DFT results

- aluminum nitride, B–Mg complex (B$_{\mathrm{Al}}$–Mg$_{\mathrm{Al}}$), charge +1, spin 1, about Cs symmetry, nucleus: Al with 4 N at 1.87 to 1.92 Å, 1.92 Å from the atom with the most spin: r²SCAN on HSE06 geometries (remark: the isotropic part lacks core polarization) isotropic ²⁷Al HFCC -12.6 MHz, ²⁷Al anisotropic hyperfine constant b (A∥ = a + 2b) 0.53 MHz